tetragonal FeCu2Ga (P4/mmm, no. 123) by DFT (PBEsol) => DOS within ~0.2 eV of EF 0.425 states/eV per atom, average electron speed at the Fermi level 3.628 10⁵ m/s, spin polarization near EF -17.51 %, max. atomic spin moment ms 1.696 μ_B, element-resolved orbital moment for the most magnetic element 0.036 μ_B, polycrystalline shear modulus in the Voigt-Reuss-Hill approximation 75.26 GPa
W5Nb (P4/mmm) by DFT (LDA) => DOS within ~0.2 eV of EF 0.435 states/eV per atom